Simulation summary

the aqueous equilibrium [In(C2H3O2)(H2O)5]²⁺ + C2H3O2⁻ ⇌ [In(C2H3O2)2(H2O)4]⁺ + H2O, ligand, in any protonation state: acetate / r2SCAN-D4/SMD//B3LYP-D4 with 12 explicit outer waters (remark: the same calculation in ωB97M-V/SMD missed its lab check; the method's mean absolute error on like measurements is 1.9 log units) / log10 of the binding constant at 25 °C 2.7
[Cu(H2O)6]²⁺(aq) + I⁻(aq) ⇌ [CuI(H2O)4]⁺(aq) + 2 H2O / r2SCAN-D4/SMD//B3LYP-D4 with 12 explicit outer waters (remark: the same calculation in ωB97M-V/SMD missed its lab check; the method's mean absolute error on like measurements is 1.9 log units) / log10 of the binding constant at 25 °C 3.0
formation of [FeF(H2O)5]⁺ from [Fe(H2O)6]²⁺ and F⁻ in water with loss of H2O / r2SCAN-D4/SMD//B3LYP-D4 with no outer waters (remark: the same calculation in ωB97M-V/SMD missed its lab check; the method's mean absolute error on like measurements is 8.8 log units) / log10 of the binding constant at 25 °C 17.2
solution-phase equilibrium C5H7O2⁻ + [Ca(H2O)9]²⁺ ⇌ [Ca(C5H7O2)(H2O)5]⁺ + 4 H2O (solvent: water), ligand, in any protonation state: acetylacetonate / ωB97M-V/C-PCM//B3LYP-D4 with no outer waters (remark: the same calculation in ωB97M-V/SMD missed its lab check) / log10 of the binding constant at 25 °C 14.5
NH3 binding to [Mo(H2O)6]³⁺ in water (giving [Mo(NH3)(H2O)5]³⁺ + H2O) / ωB97M-V/SMD//B3LYP-D4 with no outer waters (remark: this method missed its lab check; the method's mean absolute error on like measurements is 8.1 log units) / log10 of the binding constant at 25 °C 8.0 / standard Gibbs energy of reaction at 25 °C -45.8 kJ/mol
aqueous equilibrium [Y(H2O)8]³⁺ + C6H5O7³⁻ ⇌ [Y(C6H5O7)(H2O)5] + 3 H2O, ligand, in any protonation state: citrate / PBE0-D3(BJ)/SMD//B3LYP-D4 with no outer waters (remark: the same calculation in ωB97M-V/SMD missed its lab check; the method's mean absolute error on like measurements is 8.8 log units) / log10 of the binding constant at 25 °C 23.9
solution-phase equilibrium H2PO4⁻ + [Ca(H2O)9]²⁺ ⇌ [Ca(H2PO4)(H2O)7]⁺ + 2 H2O (solvent: water), ligand, in any protonation state: phosphate / r2SCAN-D4/SMD//B3LYP-D4 with no outer waters (remark: the same calculation in ωB97M-V/SMD missed its lab check; the method's mean absolute error on like measurements is 8.8 log units) / log10 of the binding constant at 25 °C 6.1
solution-phase equilibrium C5H7O2⁻ + [Pt(H2O)4]²⁺ ⇌ [Pt(C5H7O2)(H2O)2]⁺ + 2 H2O (solvent: water), ligand, in any protonation state: acetylacetonate / PBE0-D3(BJ)/SMD//B3LYP-D4 with 12 explicit outer waters (remark: the same calculation in ωB97M-V/SMD missed its lab check; the method's mean absolute error on like measurements is 2.2 log units) / log10 of the binding constant at 25 °C 15.8
aqueous equilibrium [La(H2O)9]³⁺ + Cl⁻ ⇌ [LaCl(H2O)7]²⁺ + 2 H2O / ωB97M-V/SMD//B3LYP-D4 with 12 explicit outer waters (remark: this method missed its lab check; the method's mean absolute error on like measurements is 1.8 log units; a species may have a lower form) / log10 of the binding constant at 25 °C -3.0 / standard Gibbs energy of reaction at 25 °C 17.2 kJ/mol
solution-phase equilibrium H3SiO4⁻ + [Pb(H2O)6]²⁺ ⇌ [Pb(H3SiO4)(H2O)3]⁺ + 3 H2O (solvent: water), ligand, in any protonation state: silicate / DLPNO-CCSD(T)/CBS//B3LYP-D4 plus ωB97M-V/SMD solvation with no outer waters (remark: the same calculation in ωB97M-V/SMD missed its lab check; the method's mean absolute error on like measurements is 9.5 log units) / log10 of the binding constant at 25 °C 13.7
the aqueous equilibrium [Cr(NH3)4(H2O)2]³⁺ + NH3 ⇌ [Cr(NH3)5(H2O)]³⁺ + H2O / PBE0-D3(BJ)/SMD//B3LYP-D4 with no outer waters (remark: the same calculation in ωB97M-V/SMD missed its lab check; the method's mean absolute error on like measurements is 8.8 log units) / log10 of the binding constant at 25 °C 6.6
the aqueous equilibrium [Cd(H2O)7]²⁺ + C4H4O6²⁻ ⇌ [Cd(C4H4O6)(H2O)5] + 2 H2O, ligand, in any protonation state: L-tartrate / r2SCAN-D4/SMD//B3LYP-D4 with 12 explicit outer waters (remark: the same calculation in ωB97M-V/SMD missed its lab check; the method's mean absolute error on like measurements is 1.9 log units) / log10 of the binding constant at 25 °C 4.8
aqueous-phase ligand exchange [Fe(H2O)6]²⁺ + C6H5O7³⁻ → [Fe(C6H5O7)(H2O)3]⁻ + 3 H2O, ligand, in any protonation state: citrate / r2SCAN-D4/SMD//B3LYP-D4 with no outer waters (remark: the same calculation in ωB97M-V/SMD missed its lab check; the method's mean absolute error on like measurements is 8.8 log units) / log10 of the binding constant at 25 °C 20.5
formation of the neutral complex [Ni(C7H3NO4)(H2O)3] from [Ni(H2O)6]²⁺ and C7H3NO4²⁻ with release of 3 H2O in aqueous solution, ligand, in any protonation state: dipicolinate / ωB97M-V/C-PCM//B3LYP-D4 with no outer waters (remark: the same calculation in ωB97M-V/SMD missed its lab check) / log10 of the binding constant at 25 °C 26.8
reaction [Ru(H2O)6]³⁺ + C6H5O3⁻ ⇌ [Ru(C6H5O3)(H2O)4]²⁺ + 2 H2O in aqueous solution, ligand, in any protonation state: maltolate / LC-ωPBE-D3(BJ)/SMD//B3LYP-D4 with no outer waters (remark: the same calculation in ωB97M-V/SMD missed its lab check; the method's mean absolute error on like measurements is 8.8 log units) / log10 of the binding constant at 25 °C 30.8
displacement of 2 H2O from aqueous [Bi(H2O)8]³⁺ by one SO4²⁻ ion to form [Bi(SO4)(H2O)6]⁺, ligand, in any protonation state: sulfate / ωB97M-V/SMD//B3LYP-D4 with no outer waters (remark: this method missed its lab check; the method's mean absolute error on like measurements is 8.1 log units) / log10 of the binding constant at 25 °C 13.6 / standard Gibbs energy of reaction at 25 °C -77.5 kJ/mol
conversion of [Co(H2O)6]²⁺ to the neutral complex [Co(S2O3)(H2O)5] in aqueous solution by uptake of S2O3²⁻ and loss of H2O, ligand, in any protonation state: thiosulfate / ωB97M-V/SMD//B3LYP-D4 with no outer waters (remark: this method missed its lab check; the method's mean absolute error on like measurements is 8.1 log units) / log10 of the binding constant at 25 °C 10.7 / standard Gibbs energy of reaction at 25 °C -60.9 kJ/mol
stepwise complex formation equilibrium [RuF3(H2O)3] + F⁻ ⇌ [RuF4(H2O)2]⁻ + H2O in aqueous medium / PBE0-D3(BJ)/SMD//B3LYP-D4 with no outer waters (remark: the same calculation in ωB97M-V/SMD missed its lab check; the method's mean absolute error on like measurements is 8.8 log units) / log10 of the binding constant at 25 °C 12.3
formation of the neutral complex [Co(C3H2O4)(H2O)4] from [Co(H2O)6]²⁺ and C3H2O4²⁻ with release of 2 H2O in aqueous solution, ligand, in any protonation state: malonate / ωB97M-V/SMD//B3LYP-D4 with 12 explicit outer waters (remark: this method missed its lab check; the method's mean absolute error on like measurements is 1.8 log units) / log10 of the binding constant at 25 °C 5.0 / standard Gibbs energy of reaction at 25 °C -28.5 kJ/mol
C2H3N binding to [Fe(H2O)6]³⁺ in water (giving [Fe(C2H3N)(H2O)5]³⁺ + H2O), ligand, in any protonation state: acetonitrile / ωB97M-V/C-PCM//B3LYP-D4 with no outer waters (remark: the same calculation in ωB97M-V/SMD missed its lab check) / log10 of the binding constant at 25 °C -0.9
formation of [MnCl2(H2O)4]⁺ from [MnCl(H2O)5]²⁺ and Cl⁻ in water with loss of H2O / LC-ωPBE-D3(BJ)/SMD//B3LYP-D4 with no outer waters (remark: the same calculation in ωB97M-V/SMD missed its lab check; the method's mean absolute error on like measurements is 8.8 log units) / log10 of the binding constant at 25 °C 13.0
formation of [Ru(HS)(H2O)5]²⁺ from [Ru(H2O)6]³⁺ and HS⁻ in aqueous solution with release of H2O, ligand, in any protonation state: sulfide / PBE0-D3(BJ)/SMD//B3LYP-D4 with 12 explicit outer waters (remark: the same calculation in ωB97M-V/SMD missed its lab check; the method's mean absolute error on like measurements is 2.2 log units) / log10 of the binding constant at 25 °C 11.5
the aqueous equilibrium [Ru(H2O)6]³⁺ + C4H5NO4²⁻ ⇌ [Ru(C4H5NO4)(H2O)3]⁺ + 3 H2O, ligand, in any protonation state: iminodiacetate / ωB97M-V/SMD//B3LYP-D4 with no outer waters (remark: this method missed its lab check; the method's mean absolute error on like measurements is 8.1 log units) / log10 of the binding constant at 25 °C 43.0 / standard Gibbs energy of reaction at 25 °C -245.2 kJ/mol
aqueous equilibrium [Ag(NH3)2]⁺ + NH3 ⇌ [Ag(NH3)3]⁺ / PBE0-D3(BJ)/SMD//B3LYP-D4 with no outer waters (remark: the same calculation in ωB97M-V/SMD missed its lab check; the method's mean absolute error on like measurements is 8.8 log units) / log10 of the binding constant at 25 °C -1.7